Computed values

rev-vdW-DF2 predicts that the band of the antisymmetric deformation of CH3 bonded to N (mixed with the umbrella of CH3 bonded to N; the higher in wavenumber of 2 such; 2 modes per cell) at the reacting site before the step NMe2* → NMe* + CH3* (earlier: NMe2 is adsorbed alone) on bare ruthenium (0001) substrate (1.0 nm² cell) (remark: not checked against measurements) has an infrared intensity (per cell, field normal to the surface) of 3.1 km/mol.